Calculations on the band of the symmetric N-H stretch of NH2 bonded to Hf (one mode per cell) at the reacting site after the step O-HfBr3* + NH3 → O-HfBr2(NH2)* + HBr (earlier: HfBr4 binds at O-H and loses Br as HBr) on hydroxylated α-cristobalite SiO₂(101) (single silanols, 4.9 OH/nm²) (1.6 nm² cell) with PBEsol (remark: another conformer than in r2SCAN+rVV10; the product may have lower forms) yield an average length of the stretching bonds of 1.025 Å.